Computed values

| Crystal | Symmetry | Theory | Bulk modulus K [GPa] |
|---|---|---|---|
| WC-type VC | - | DFT-PBEsol | 290 |
| orthorhombic TiVO$_{4}$ | Pmc2$_{1}$ | DFT-r2SCAN | 91 |
| LiBeP | P63/mmc | MACE-MPA-0 (machine-learned potential) | 65 |
| LaPt2Zn2 | P4/mmm | MACE-MPA-0 (machine-learned potential) | 96 |